Computed values

1. isolated titanium adatom on Ru(0001) at full hydrogen coverage of the fcc hollows: transition-state theory on RPBE with r2SCAN+rVV10's prefactor (remark: the same calculation in r2SCAN+rVV10 missed its lab check on barriers; it has partly or wholly broken a bond of the surface) rate per path of hopping in the easiest direction (25 °C) 690000 s⁻¹, rate per path of hopping in the easiest direction (100 °C) 1.6e+07 s⁻¹, rate per path of hopping in the easiest direction (250 °C) 5.7e+08 s⁻¹, rate per path of hopping in the easiest direction (400 °C) 4.1e+09 s⁻¹
2. monoclinic IGZO (InGaZnO4) (P2/m), F interstitial defect, Ga and Zn ordered in rows, charge 0, spin 1/2, about Cs symmetry: r2SCAN on HSE06 geometries net spin on all the F atoms 0.03 electrons, net spin on all the Ga atoms -0.02 electrons, net spin on all the In atoms 0.00 electrons, net spin on all the O atoms 0.97 electrons, net spin on all the Zn atoms 0.02 electrons
3. aqueous cleavage of the Si-O bond of Si(C2H5)(OH)2-OSiH3 (a cluster model of a low-k film or a silane's monolayer) by acid hydrolysis with H3O⁺, 3 further explicit waters, etchant at 1 mol/L, associative path: ωB97M-V/C-PCM//B3LYP-D4 (remark: this method missed its lab check; the change with temperature is unreliable; probably too high, as the hydronium must stay beside the bond) log10 of the Eyring rate per bond in s⁻¹ (80 °C, 1 mol/L of etchant) -2.4, log10 of the Eyring rate per bond in s⁻¹ (160 °C, 1 mol/L of etchant) -1.4
4. an isolated pair of neutral N and Pt atoms, lowest electronic state found, relative to the separate atoms: scalar-relativistic PBE0 (remark: not checked against measurements; lacks spin-orbit coupling, which matters here) interaction energy (0.8 Å apart) 141.0 eV, interaction energy (0.9 Å apart) 79.29 eV, interaction energy (1 Å apart) 44.00 eV, interaction energy (1.1 Å apart) 23.22 eV, interaction energy (1.2 Å apart) 10.82 eV, interaction energy (1.3 Å apart) 3.525 eV
5. Si(100)-(2×1) with two H per dimer, one on each dimer atom, reaction Hf(MeCp)2Me(OMe) → Hf(MeCp)2(OMe)* + Me* (opening one of the surface's Si-Si bonds; Hf(MeCp)2Me(OMe) = methoxo(methyl)bis(methylcyclopentadienyl)hafnium), 1.18 nm² cell, gas at 10 Pa: transition-state theory on HSE06-D3(BJ)//r2SCAN+rVV10 (remark: r2SCAN+rVV10 missed its lab check on sticking probabilities; from a constrained structure, not a true saddle; with estimated vibrations) log10 of the rate constant of the reaction from the adsorbed state in s⁻¹ (250 °C) -0.3
6. CCHC(C)O on Mo(321): rev-vdW-DF2 net Bader charge on the adsorbate -2.46 e, work function change on adsorption (one adsorbate per 1.11 nm²) 0.05 eV, highest harmonic wavenumber of the adsorbate 2973 cm-1
7. Si-doped tetragonal ZrO2 (P42/nmc) with 6.25% of the cation sites substituted, clamped to the polar phase's (111) plane at 0% biaxial strain, in its own lowest orientation, one quasi-random Zr30Si2O64 cell: DFT-r2SCAN (remark: not checked against measurements) shortest edge of the pseudocubic cell 5.075 Å, middle edge of the pseudocubic cell 5.084 Å, longest edge of the pseudocubic cell 5.268 Å
8. hydroxylated (-111) surface of monoclinic HfO2, bearing 2.3 terminal and 2.3 bridging OH groups per square nanometre, reaction O-H* + O-Hf(C5H5)(NMe2)2* → (O)2Hf(C5H5)(NMe2)* + HNMe2 (later ligand exchange; following O-H* + HfCp(NMe2)3 → O-Hf(C5H5)(NMe2)2* + HNMe2; the grafted Hf is bonded to two O of the surface), 1.31 nm² cell: HSE06-D3(BJ)//r2SCAN+rVV10 (remark: not checked against measurements) reaction energy (to the separated products) 0.98 eV, reaction energy (to the adsorbed products, before desorption) 0.39 eV, desorption energy of the gaseous product 0.59 eV